Relaxed structures from a DFT study of Y on Ca's site in CaF2 (Fm-3m)

They can include metastable forms and reference structures, such as a clean host or a free molecule. Learned potentials proposed many of the starting structures, and made any amorphous part.

A periodic cell (Ca39F80Y, charge -1), relaxed in HSE06:
120
Lattice="-5.4386 8.1578 8.1578 -8.1578 8.1578 -5.4386 -8.1578 -5.4386 8.1578" pbc="T T T"
F -6.798 6.784 -4.069
Ca -8.166 5.436 -2.71
F -6.809 4.08 -1.359
F -4.114 4.082 -1.359
F -9.517 6.79 -1.354
F -6.795 6.797 -1.36
F -9.5 9.511 -1.349
Ca -2.714 2.721 -0.005
Ca -10.943 5.427 -0.004
Ca -5.434 5.439 -0.002
Ca -8.162 8.149 0.001
Ca -10.884 10.864 -0.007
F -4.091 1.358 1.343
F -12.291 9.467 1.303
F -6.811 1.371 1.37
F -1.367 1.357 1.369
F -12.161 4.02 1.404
F -9.499 4.083 1.352
F -6.789 4.076 1.356
F -4.082 4.078 1.365
F -9.476 6.794 1.366
F -6.789 6.792 1.353
F -12.085 6.914 1.385
F -9.529 9.525 1.373
F -12.23 12.199 1.364
Ca -13.647 5.466 2.588
Ca -2.712 0.026 2.709
Ca -10.878 2.718 2.732
Ca -5.425 2.711 2.728
Ca -8.155 5.434 2.711
Ca -13.595 10.877 2.714
Ca -13.613 16.294 2.741
Ca -10.839 8.179 2.755
F -6.825 -1.242 3.925
F -4.032 -1.261 4.029
F -12.227 1.348 4.081
F -6.738 1.316 4.13
F -9.498 1.374 4.065
F -4.05 1.402 4.053
F -14.96 4.065 4.093
F -12.229 4.07 4.091
F -9.508 4.087 4.073
F -6.795 4.058 4.072
F -4.079 4.094 4.083
F -12.223 6.798 4.063
F -9.498 6.807 4.087
F -6.794 6.779 4.079
F -14.948 9.521 4.058
F -12.22 9.535 4.07
F -9.508 9.534 4.098
F -14.954 12.236 4.073
F -12.237 12.239 4.083
F -14.968 14.945 4.09
F -14.962 6.779 4.159
Ca -10.852 -0.011 5.445
Ca -13.591 2.73 5.425
Ca -8.152 2.725 5.44
Ca -16.304 5.437 5.436
Ca -10.89 5.441 5.418
Ca -5.428 5.441 5.44
Ca -13.599 8.141 5.411
Ca -8.136 8.174 5.448
Ca -16.308 10.856 5.414
Ca -10.878 10.885 5.446
Ca -8.028 -2.692 5.489
F -5.544 -2.534 5.543
Y -5.542 -0.223 5.541
F -6.748 1.441 6.745
F -17.621 12.194 6.735
F -9.602 -1.371 6.81
F -12.23 1.36 6.795
F -9.506 1.376 6.794
F -14.948 4.071 6.805
F -12.233 4.08 6.797
F -9.519 4.086 6.786
F -6.8 4.11 6.8
F -17.681 6.791 6.805
F -14.958 6.798 6.831
F -12.24 6.799 6.775
F -9.523 6.803 6.795
F -6.806 6.799 6.803
F -17.676 9.514 6.806
F -14.954 9.51 6.782
F -12.242 9.518 6.797
F -9.529 9.518 6.798
F -14.954 12.233 6.795
F -6.863 -4.218 6.863
Ca -8.123 -0.049 8.118
Ca -13.606 10.885 8.148
Ca -10.871 2.72 8.158
Ca -13.593 5.436 8.155
Ca -8.174 5.442 8.158
Ca -10.885 8.15 8.155
Ca -16.335 8.16 8.151
Ca -19.04 10.958 8.159
F -9.528 -1.366 9.534
F -12.241 1.356 9.512
F -9.533 1.375 9.528
F -14.965 4.079 9.512
F -12.236 4.079 9.501
F -9.519 4.088 9.502
F -17.676 6.791 9.522
F -14.967 6.803 9.519
F -12.246 6.797 9.471
F -9.527 6.798 9.515
F -20.397 9.465 9.521
F -17.686 9.508 9.519
F -14.973 9.528 9.495
Ca -13.631 8.179 10.84
Ca -10.87 0.009 10.878
Ca -13.608 2.711 10.87
Ca -16.296 5.443 10.896
Ca -10.879 5.428 10.936
Ca -19.031 8.157 10.872
F -12.232 1.358 12.24
F -12.287 4.023 12.159
F -14.968 4.065 12.23
F -17.673 6.799 12.241
F -14.948 6.798 12.232
F -14.968 4.074 14.966

A periodic cell (Ca39F80Y, net moment 1 μB), relaxed in HSE06:
120
Lattice="-5.4386 8.1578 8.1578 -8.1578 8.1578 -5.4386 -8.1578 -5.4386 8.1578" pbc="T T T"
F -6.822 6.851 -4.099
Ca -8.157 5.447 -2.719
F -6.802 4.083 -1.36
F -4.082 4.075 -1.357
F -9.523 6.793 -1.368
F -6.791 6.792 -1.363
F -9.52 9.517 -1.353
Ca -2.681 2.723 0
Ca -10.879 5.434 0.008
Ca -5.433 5.429 0.009
Ca -8.157 8.165 -0.003
Ca -10.869 10.883 -0.001
F -9.517 6.799 1.35
F -1.427 1.27 1.427
F -6.804 1.359 1.361
F -4.088 1.358 1.363
F -12.229 4.08 1.357
F -9.516 4.077 1.358
F -6.8 4.077 1.36
F -4.081 4.074 1.361
F -12.238 6.802 1.362
F -6.797 6.797 1.36
F -12.238 9.533 1.359
F -9.518 9.518 1.36
F -12.235 12.262 1.359
Ca -8.16 -0.003 2.722
Ca -10.881 2.723 2.718
Ca -5.44 2.72 2.716
Ca -13.637 5.447 2.721
Ca -8.159 5.433 2.712
Ca -10.891 8.158 2.708
Ca -13.599 10.886 2.718
Ca -2.761 -0.017 2.761
F -6.805 -1.36 4.077
F -4.095 -1.371 4.093
F -12.248 1.358 4.083
F -9.525 1.361 4.077
F -6.803 1.362 4.078
F -4.086 1.363 4.087
F -14.887 3.99 4.147
F -12.23 4.08 4.081
F -9.514 4.076 4.078
F -6.796 4.082 4.081
F -4.082 4.081 4.084
F -14.925 6.823 4.112
F -12.238 6.802 4.077
F -9.532 6.787 4.059
F -6.805 6.792 4.083
F -14.952 9.528 4.074
F -12.238 9.533 4.078
F -9.53 9.517 4.069
F -14.954 12.263 4.077
F -12.237 12.262 4.081
F -14.935 15.008 4.056
Ca -10.877 -0.001 5.433
Ca -5.444 0.011 5.44
Ca -8.159 2.717 5.441
Ca -16.314 5.445 5.4
Ca -10.883 5.434 5.432
Ca -5.44 5.445 5.441
Ca -8.202 8.142 5.394
Ca -13.586 8.167 5.444
Ca -16.303 10.874 5.426
Ca -10.875 10.883 5.444
Ca -8.159 -2.714 5.477
Ca -13.555 2.703 5.484
F -6.729 -4.167 6.731
F -6.865 9.427 6.73
F -9.549 -1.343 6.767
F -6.77 -1.337 6.768
F -12.221 1.348 6.817
F -9.51 1.357 6.798
F -6.798 1.371 6.802
F -14.951 4.079 6.805
F -12.222 4.075 6.808
F -9.512 4.081 6.799
F -6.798 4.103 6.797
F -17.672 6.794 6.802
F -14.952 6.796 6.799
F -12.229 6.799 6.798
F -9.51 6.793 6.79
F -6.776 6.85 6.819
F -17.658 9.506 6.784
F -14.951 9.52 6.798
F -12.234 9.522 6.802
F -9.524 9.517 6.794
F -17.664 12.232 6.785
F -14.952 12.238 6.795
Ca -18.991 10.86 8.116
Y -8.157 -5.281 8.158
Ca -8.157 -0.043 8.159
Ca -10.86 2.713 8.168
Ca -13.596 5.44 8.156
Ca -8.157 5.447 8.156
Ca -16.307 8.147 8.153
Ca -10.873 8.164 8.159
Ca -13.598 10.876 8.158
F -9.55 -1.343 9.549
F -12.236 1.36 9.529
F -9.511 1.356 9.515
F -14.955 4.078 9.517
F -12.235 4.076 9.516
F -9.511 4.081 9.515
F -17.676 6.802 9.522
F -14.954 6.796 9.517
F -12.233 6.799 9.516
F -9.511 6.792 9.522
F -17.682 9.511 9.511
F -14.963 9.516 9.517
F -20.417 9.571 9.542
Ca -10.883 -0.002 10.88
Ca -13.598 2.726 10.88
Ca -16.313 5.44 10.878
Ca -10.889 5.434 10.878
Ca -19.038 8.165 10.877
F -12.234 1.357 12.25
F -14.96 4.078 12.23
F -12.235 4.078 12.23
F -17.68 6.801 12.234
F -14.957 6.795 12.235

A periodic cell (Ca39F80Y, charge +1), relaxed in HSE06:
120
Lattice="-5.4386 8.1578 8.1578 -8.1578 8.1578 -5.4386 -8.1578 -5.4386 8.1578" pbc="T T T"
F -6.847 6.849 -4.125
Ca -8.158 5.409 -2.69
F -6.799 4.076 -1.357
F -4.084 4.082 -1.359
F -9.521 6.797 -1.391
F -6.797 6.796 -1.383
F -9.52 9.522 -1.392
Y 0 0 0
Ca -8.158 2.713 0.006
Ca -2.748 2.747 -0.001
Ca -10.878 5.44 -0.001
Ca -5.445 5.439 0.009
Ca -8.156 8.16 -0.006
Ca -10.877 10.88 -0.003
F -1.312 1.31 1.31
F -9.519 6.802 1.341
F -9.514 9.521 1.34
F -6.788 1.356 1.356
F -4.051 1.36 1.359
F -12.269 4.087 1.358
F -9.536 4.078 1.36
F -6.807 4.079 1.36
F -4.084 4.079 1.359
F -12.237 6.81 1.358
F -6.802 6.801 1.36
F -12.24 9.537 1.356
F -12.234 12.269 1.355
Ca -8.158 0.006 2.713
Ca -2.748 0 2.747
Ca -10.887 2.721 2.721
Ca -5.448 2.716 2.716
Ca -8.17 5.435 2.711
Ca -13.568 5.473 2.721
Ca -10.877 8.171 2.706
Ca -13.597 10.883 2.717
F -15.006 4.033 4.033
F -14.907 15.002 4.028
F -6.799 -1.357 4.076
F -4.084 -1.358 4.082
F -12.269 1.358 4.087
F -9.536 1.36 4.078
F -6.807 1.361 4.078
F -4.084 1.359 4.079
F -12.269 4.086 4.085
F -9.534 4.079 4.079
F -6.807 4.075 4.075
F -4.082 4.074 4.073
F -14.951 6.776 4.084
F -12.231 6.809 4.076
F -9.522 6.801 4.068
F -6.803 6.793 4.101
F -14.952 9.517 4.076
F -12.235 9.536 4.075
F -9.517 9.519 4.067
F -14.956 12.26 4.081
F -12.233 12.268 4.08
Ca -8.158 -2.689 5.409
Ca -10.878 -0.001 5.44
Ca -5.445 0.01 5.439
Ca -8.17 2.711 5.434
Ca -10.877 5.439 5.438
Ca -5.443 5.408 5.407
Ca -13.584 8.166 5.442
Ca -8.186 8.156 5.404
Ca -16.309 10.868 5.438
Ca -10.876 10.878 5.437
Ca -13.568 2.721 5.473
Ca -16.311 5.47 5.469
F -6.847 -4.124 6.849
F -9.521 -1.391 6.796
F -6.797 -1.383 6.796
F -9.519 1.342 6.802
F -12.237 1.358 6.809
F -6.802 1.361 6.801
F -14.951 4.084 6.776
F -12.231 4.076 6.809
F -9.522 4.068 6.801
F -6.803 4.101 6.793
F -17.672 6.804 6.803
F -14.947 6.802 6.802
F -12.22 6.798 6.798
F -9.485 6.792 6.791
F -6.748 6.844 6.844
F -17.67 9.518 6.798
F -14.947 9.517 6.798
F -12.218 9.517 6.799
F -9.485 9.519 6.79
F -17.67 12.236 6.794
F -14.955 12.234 6.801
Ca -19.006 10.878 8.13
Ca -8.156 -0.006 8.16
Ca -10.877 2.707 8.17
Ca -13.584 5.443 8.166
Ca -8.186 5.404 8.156
Ca -16.305 8.161 8.161
Ca -10.867 8.156 8.156
F -9.52 -1.391 9.522
F -9.514 1.341 9.521
F -12.24 1.356 9.536
F -14.952 4.076 9.516
F -12.235 4.075 9.535
F -9.517 4.068 9.519
F -17.67 6.798 9.517
F -14.947 6.799 9.516
F -12.218 6.799 9.516
F -9.485 6.79 9.519
F -17.702 9.518 9.517
F -14.966 9.521 9.521
F -20.442 9.567 9.567
Ca -10.877 -0.002 10.879
Ca -13.597 2.717 10.883
Ca -16.309 5.438 10.867
Ca -10.876 5.437 10.878
Ca -19.005 8.13 10.877
F -17.67 6.795 12.235
F -14.955 6.801 12.233
F -12.233 1.355 12.268
F -14.956 4.081 12.26
F -12.233 4.081 12.268
F -14.907 4.028 15.001

A periodic cell (Ca39F80Y, charge +1), relaxed in HSE06:
120
Lattice="-5.4386 8.1578 8.1578 -8.1578 8.1578 -5.4386 -8.1578 -5.4386 8.1578" pbc="T T T"
F -6.846 6.849 -4.125
Ca -8.157 5.409 -2.69
F -6.798 4.076 -1.357
F -4.084 4.082 -1.359
F -9.52 6.797 -1.392
F -6.797 6.796 -1.383
F -9.52 9.522 -1.392
Y 0.001 0 -0.001
Ca -8.157 2.713 0.005
Ca -2.748 2.747 -0.001
Ca -10.877 5.44 -0.002
Ca -5.444 5.439 0.009
Ca -8.156 8.16 -0.007
Ca -10.876 10.88 -0.003
F -1.311 1.31 1.309
F -9.518 6.802 1.341
F -9.514 9.521 1.34
F -6.787 1.356 1.355
F -4.051 1.36 1.359
F -12.268 4.087 1.358
F -9.536 4.078 1.36
F -6.806 4.079 1.36
F -4.084 4.079 1.359
F -12.236 6.81 1.357
F -6.801 6.801 1.36
F -12.239 9.537 1.355
F -12.233 12.268 1.354
Ca -8.157 0.006 2.713
Ca -2.748 0 2.746
Ca -10.887 2.721 2.721
Ca -5.448 2.716 2.716
Ca -8.169 5.435 2.71
Ca -13.567 5.473 2.72
Ca -10.876 8.171 2.706
Ca -13.597 10.883 2.717
F -15.005 4.033 4.032
F -14.906 15.001 4.027
F -6.798 -1.357 4.075
F -4.084 -1.358 4.082
F -12.268 1.358 4.086
F -9.536 1.36 4.078
F -6.806 1.36 4.078
F -4.084 1.359 4.078
F -12.269 4.086 4.085
F -9.533 4.079 4.079
F -6.806 4.075 4.075
F -4.081 4.074 4.073
F -14.95 6.776 4.084
F -12.231 6.809 4.076
F -9.522 6.801 4.067
F -6.802 6.793 4.1
F -14.951 9.516 4.075
F -12.234 9.536 4.074
F -9.516 9.519 4.067
F -14.956 12.26 4.08
F -12.232 12.268 4.08
Ca -8.157 -2.689 5.408
Ca -10.877 -0.001 5.439
Ca -5.444 0.01 5.439
Ca -8.169 2.711 5.434
Ca -10.876 5.439 5.438
Ca -5.442 5.407 5.407
Ca -13.583 8.166 5.442
Ca -8.185 8.156 5.403
Ca -16.308 10.868 5.437
Ca -10.875 10.878 5.437
Ca -13.567 2.721 5.473
Ca -16.31 5.47 5.469
F -6.846 -4.125 6.849
F -9.521 -1.391 6.796
F -6.797 -1.383 6.796
F -9.518 1.341 6.802
F -12.236 1.358 6.809
F -6.801 1.36 6.801
F -14.95 4.084 6.775
F -12.231 4.076 6.809
F -9.522 4.068 6.8
F -6.802 4.101 6.792
F -17.671 6.804 6.803
F -14.946 6.802 6.801
F -12.219 6.798 6.797
F -9.484 6.791 6.791
F -6.747 6.844 6.843
F -17.669 9.518 6.798
F -14.947 9.517 6.798
F -12.217 9.517 6.798
F -9.485 9.519 6.79
F -17.669 12.236 6.794
F -14.954 12.234 6.801
Ca -19.005 10.878 8.13
Ca -8.156 -0.006 8.159
Ca -10.876 2.707 8.17
Ca -13.583 5.443 8.166
Ca -8.185 5.404 8.156
Ca -16.305 8.161 8.16
Ca -10.866 8.156 8.155
F -9.52 -1.392 9.522
F -9.514 1.34 9.52
F -12.239 1.356 9.536
F -14.951 4.076 9.516
F -12.234 4.075 9.535
F -9.516 4.067 9.519
F -17.669 6.798 9.517
F -14.947 6.799 9.516
F -12.217 6.799 9.516
F -9.485 6.79 9.518
F -17.702 9.517 9.517
F -14.965 9.521 9.521
F -20.441 9.567 9.567
Ca -10.876 -0.002 10.879
Ca -13.597 2.717 10.883
Ca -16.308 5.438 10.867
Ca -10.875 5.437 10.878
Ca -19.005 8.13 10.877
F -17.669 6.795 12.235
F -14.954 6.801 12.233
F -12.233 1.355 12.268
F -14.956 4.081 12.259
F -12.232 4.081 12.268
F -14.906 4.028 15.001

A periodic cell (Ca39F80Y, net moment 1 μB), relaxed in HSE06:
120
Lattice="-5.4386 8.1578 8.1578 -8.1578 8.1578 -5.4386 -8.1578 -5.4386 8.1578" pbc="T T T"
F -6.794 6.783 -4.072
Ca -8.154 5.433 -2.711
F -6.783 4.077 -1.361
F -4.05 4.078 -1.362
F -9.525 6.795 -1.355
F -6.796 6.796 -1.36
F -9.53 9.518 -1.363
Ca -2.702 2.716 -0.007
Ca -10.886 5.429 0.009
Ca -5.425 5.437 -0.005
Ca -8.158 8.152 -0.002
Ca -10.873 10.875 -0.002
F -12.3 9.482 1.309
F -6.802 1.366 1.37
F -4.076 1.36 1.372
F -1.359 1.354 1.36
F -12.178 4.048 1.38
F -9.497 4.079 1.356
F -6.785 4.074 1.355
F -4.074 4.075 1.359
F -9.473 6.794 1.368
F -6.783 6.791 1.351
F -12.092 6.941 1.375
F -9.534 9.524 1.367
F -12.23 12.2 1.363
Ca -13.592 5.409 2.639
Ca -2.706 0.006 2.705
Ca -10.87 2.713 2.72
Ca -5.431 2.718 2.715
Ca -8.146 5.434 2.714
Ca -13.591 10.886 2.726
Ca -13.613 16.275 2.742
Ca -10.824 8.178 2.76
F -6.816 -1.216 3.931
F -14.964 6.781 4.022
F -4.068 -1.299 4.067
F -12.217 1.349 4.079
F -6.743 1.33 4.137
F -4.114 1.314 4.117
F -9.489 1.363 4.063
F -14.949 4.071 4.092
F -12.234 4.072 4.068
F -9.511 4.08 4.075
F -6.794 4.058 4.074
F -4.075 4.056 4.077
F -12.233 6.787 4.052
F -9.503 6.801 4.091
F -6.793 6.783 4.081
F -14.955 9.524 4.061
F -12.217 9.526 4.063
F -9.491 9.53 4.098
F -14.955 12.235 4.08
F -12.232 12.233 4.083
F -14.968 14.938 4.094
Ca -10.845 -0.013 5.434
Ca -13.591 2.717 5.428
Ca -8.16 2.731 5.434
Ca -16.306 5.435 5.42
Ca -10.884 5.439 5.423
Ca -5.431 5.429 5.441
Ca -13.594 8.146 5.404
Ca -16.316 10.881 5.438
Ca -10.864 10.882 5.445
Y -5.477 -0.143 5.475
Ca -8.139 8.158 5.45
F -5.77 -2.351 5.766
F -9.465 -1.376 6.802
F -12.224 1.354 6.791
F -9.505 1.368 6.796
F -6.76 1.364 6.757
F -14.964 4.074 6.798
F -12.239 4.078 6.784
F -9.521 4.079 6.791
F -6.801 4.071 6.802
F -17.678 6.796 6.794
F -14.958 6.8 6.765
F -12.24 6.799 6.767
F -9.521 6.797 6.803
F -6.803 6.78 6.805
F -17.682 9.529 6.799
F -14.954 9.514 6.775
F -12.239 9.514 6.789
F -9.522 9.516 6.809
F -17.653 12.243 6.776
F -14.948 12.238 6.8
F -6.877 -4.217 6.876
Ca -13.601 5.436 8.136
Ca -16.33 8.164 8.136
Ca -13.593 10.881 8.143
Ca -8.176 0.022 8.173
Ca -10.885 2.725 8.152
Ca -8.17 5.433 8.159
Ca -10.881 8.151 8.151
Ca -19.046 10.918 8.166
F -9.523 -1.353 9.523
F -12.232 1.355 9.512
F -9.526 1.376 9.525
F -14.965 4.079 9.512
F -12.244 4.079 9.495
F -9.525 4.084 9.511
F -17.673 6.794 9.513
F -14.968 6.803 9.491
F -12.248 6.792 9.465
F -9.525 6.797 9.527
F -20.394 9.461 9.518
F -17.68 9.515 9.514
F -14.969 9.528 9.486
Ca -13.634 8.177 10.818
Ca -10.88 0.005 10.882
Ca -13.603 2.705 10.864
Ca -16.298 5.442 10.881
Ca -10.89 5.427 10.884
Ca -19.025 8.154 10.874
F -12.237 1.348 12.24
F -12.259 4.043 12.175
F -14.944 4.07 12.235
F -17.662 6.797 12.237
F -14.936 6.787 12.226
Ca -13.516 5.407 13.59
F -14.968 4.072 14.954

A periodic cell (Ca39F80Y, charge -1), relaxed in HSE06:
120
Lattice="-5.4386 8.1578 8.1578 -8.1578 8.1578 -5.4386 -8.1578 -5.4386 8.1578" pbc="T T T"
F -6.814 6.825 -4.086
Ca -8.159 5.454 -2.731
F -6.808 4.083 -1.359
F -4.093 4.081 -1.363
F -9.524 6.784 -1.356
F -6.789 6.783 -1.352
F -9.521 9.507 -1.345
Ca -8.163 2.72 0.001
Ca -2.564 2.721 -0.002
Ca -10.888 5.43 0.018
Ca -5.423 5.418 0.011
Ca -8.154 8.172 -0.011
Ca -10.851 10.883 -0.007
F -12.22 4.069 1.348
F -9.508 6.795 1.349
F -6.809 1.36 1.362
F -4.094 1.355 1.369
F -9.511 4.076 1.358
F -6.805 4.076 1.359
F -4.095 4.083 1.37
F -12.226 6.803 1.354
F -6.794 6.798 1.361
F -12.227 9.533 1.357
F -9.512 9.513 1.365
F -12.235 12.247 1.361
F -1.471 1.206 1.471
Ca -10.89 2.732 2.714
Ca -5.429 2.724 2.706
Ca -13.755 5.446 2.721
Ca -8.153 5.43 2.709
Ca -10.902 8.145 2.704
Ca -13.604 10.874 2.719
Ca -2.771 -0.04 2.773
F -9.534 6.773 4.047
F -6.802 -1.352 4.064
F -4.099 -1.382 4.094
F -12.249 1.359 4.073
F -9.524 1.37 4.068
F -6.8 1.371 4.069
F -4.08 1.37 4.083
F -12.223 4.072 4.086
F -9.508 4.074 4.074
F -6.794 4.083 4.081
F -4.087 4.084 4.095
F -12.228 6.806 4.083
F -6.806 6.786 4.074
F -14.944 9.54 4.077
F -12.229 9.534 4.082
F -9.536 9.511 4.063
F -12.24 12.249 4.084
F -14.954 12.258 4.074
F -14.947 14.985 4.067
F -14.842 3.925 4.192
F -14.869 6.892 4.169
Ca -16.314 5.444 5.284
Ca -10.89 0.014 5.412
Ca -5.43 0.03 5.424
Ca -8.156 2.713 5.449
Ca -10.895 5.43 5.421
Ca -8.218 8.121 5.379
Ca -16.299 10.869 5.41
Ca -13.543 2.684 5.501
Ca -5.443 5.453 5.46
Ca -13.567 8.183 5.46
Ca -10.863 10.886 5.454
Ca -8.158 -2.715 5.592
F -6.682 -4.232 6.686
F -9.605 -1.275 6.711
F -6.714 -1.269 6.712
F -6.909 9.362 6.684
F -12.215 1.345 6.825
F -9.511 1.375 6.79
F -6.79 1.384 6.795
F -14.942 4.072 6.811
F -12.214 4.074 6.812
F -9.507 4.09 6.794
F -6.797 4.098 6.799
F -17.677 6.796 6.812
F -14.943 6.8 6.809
F -12.222 6.802 6.803
F -9.52 6.79 6.786
F -6.788 6.828 6.809
F -17.648 9.5 6.778
F -14.947 9.525 6.804
F -12.228 9.534 6.814
F -9.528 9.511 6.787
F -17.659 12.227 6.775
F -14.955 12.236 6.794
Ca -13.603 5.44 8.144
Ca -16.303 8.129 8.145
Ca -18.973 10.841 8.103
Y -8.156 -5.171 8.157
Ca -8.158 -0.14 8.159
Ca -10.843 2.712 8.169
Ca -8.147 5.46 8.155
Ca -10.86 8.175 8.163
F -12.241 1.372 9.531
F -9.514 1.373 9.516
F -14.954 4.08 9.517
F -12.236 4.079 9.51
F -9.51 4.091 9.512
F -17.674 6.797 9.528
F -14.954 6.792 9.517
F -12.238 6.802 9.508
F -9.524 6.789 9.523
F -20.407 9.545 9.534
F -17.673 9.499 9.507
F -14.963 9.514 9.514
F -9.608 -1.275 9.604
Ca -10.902 0.013 10.895
Ca -13.602 2.741 10.887
Ca -16.306 5.438 10.889
Ca -10.906 5.432 10.883
Ca -13.6 8.145 10.887
Ca -19.057 8.169 10.874
F -14.968 4.073 12.224
F -12.229 4.074 12.223
F -17.689 6.8 12.23
F -14.965 6.802 12.224
F -12.243 1.361 12.251
